First-principles data

Crystal, Symmetry, experiment, Method, Result
zirconium silicon sulfide, #129, -, LDA, formation enthalpy -1.38 eV atom⁻¹
cadmium tin phosphide chalcopyrite, -, a = 5.9 Å, OFR2, unit-cell parameter a 5.904 Å; cell length c 11.562 Å
Fe2P-type dinickel phosphide, -, -, GGA-PBEsol, spin moment of nickel 0.00 μ_B
zinc-blende InP, F-43m, "zone-centre TO phonon 304 cm⁻¹ (300 K, Raman)", r²SCAN, transverse optical phonon frequency at the Γ point 296 1/cm